ordered Cd₀.₅Zn₀.₅SnTe₂ (space group #12) by DFT-PBEsol => DOS within ~0.2 eV of EF 0.308 states/eV per atom
dhcp Pd (space group P63/mmc), -0.8% uniaxial strain along [11-20] by DFT (LDA) => DOS within ~0.2 eV of EF 2.198 states/eV per atom, average Fermi velocity 2.358 10⁵ m/s
MoPt₂ intermetallic (space group #71), -1.5% uniaxial strain along [100] by DFT-HSE06 => DOS within ~0.2 eV of EF 0.478 states/eV per atom, average Fermi velocity 6.649 10⁵ m/s, total energy per atom referenced to zero strain 4.528 meV/atom, uniaxial stress σ (positive in tension) -6.883 GPa
NbW3MoC5 (space group P3m1) by HISS => DOS within ~0.2 eV of EF 0.192 states/eV per atom
Co₄Pt intermetallic (space group #71), on the lattice of Co4Ni by HSEsol (remark: doubtful: the cell isn't fully relaxed) => DOS within ~0.2 eV of EF 0.433 states/eV per atom, degree of spin polarisation around EF -47.02 %, maximum local spin moment 2.147 Bohr magnetons
RuTi₂ intermetallic (space group #139) by GAM => DOS within ~0.2 eV of EF 1.127 states/eV per atom, average Fermi velocity 2.658 10⁵ m/s
PtTiCuAl3 (space group Pmm2) by DFT-HSE06 => DOS within ~0.2 eV of EF 0.340 states/eV per atom
zirconium vanadium nitride (Zr₃VN₄) (space group #25) by DFT-r2SCAN => DOS within ~0.2 eV of EF 0.479 states/eV per atom
ordered LaCuGe₀.₅Si₀.₅ (space group #99), on the lattice of La2Ru2GeSi by vdW-DF2 => DOS within ~0.2 eV of EF 0.541 states/eV per atom
CrMn₂Ni intermetallic (space group #225), +3.6% biaxial strain in the (001) plane, other dimensions held by optPBE-vdW (remark: doubtful) => DOS within ~0.2 eV of EF 1.230 states/eV per atom, average Fermi velocity 2.221 10⁵ m/s, degree of spin polarisation around EF -26.16 %, maximum local spin moment 2.973 Bohr magnetons, total energy per atom referenced to zero strain 22.11 meV/atom, average in-plane stress (σxx + σyy)/2 (tensile > 0) 7.024 GPa
copper tin telluride (Cu₂SnTe₃) (space group #44) by PBEsol+D3 => DOS within ~0.2 eV of EF 0.143 states/eV per atom
platinum lead bismuth oxide (PtPbBiO₆) (space group #149), +2.4% biaxial strain in the (0001) plane by r²SCAN+rVV10 => DOS within ~0.2 eV of EF 0.318 states/eV per atom